| compound | space group | theory | result |
|---|---|---|---|
| CoSBr | Pmmn | r2SCAN+rVV10 | crystallographic density Dx 4.84 g/cm^3; energy above the convex hull of competing phases 63 meV per atom; cohesive energy per atom 3.69 eV per atom |
| LaPt2Si2Th | P-6m2, no. 187 | GGA-PBEsol | crystallographic density Dx 10.63 g/cm^3; DOS(EF) 0.84 per eV per atom |